F$\bar{4}$3m CuI(100) on F$\bar{4}$3m CdSe(100), fit 3; r²SCAN+rVV10 with dielectric-dependent hybrid r²SCAN band edges (remark: not checked against measurements); valence-band offset (CuI minus CdSe): 1.14 eV; conduction-band offset (CuI minus CdSe): 2.33 eV
BaNi/amorphous Al$_{2}$O$_{3}$; r2SCAN meta-GGA (remark: a learned potential made the glass); workfunction of the detached gate metal: 2.288 eV; W$_{sep}$ (unrelaxed): 1.980 J/m2